Calculated properties

Compound & Space group & Theory & Mean energy of a set of vacancies [eV] \\
\hline
TaFeAl & Cmcm, no. 63 & r²SCAN & 2.63 \\
α-RhBi2 & - & r2SCAN+rVV10 & 2.11 \\
Zr2Fe2GeSi & P-6 & r²SCAN & 2.16 \\
Mg2Ni3Cu & R-3m, no. 166 & r²SCAN & 1.44 \\
CaAlSi & I41md, no. 109 & r²SCAN & 1.40 \\
Mn5Si & C2/m, no. 12 & r²SCAN & 1.64 \\
HfNi4Cu & P63mc, no. 186 & r²SCAN & 1.66 \\
ScZr3Mn2Al6 & P3m1, no. 156 & r²SCAN & 2.15 \\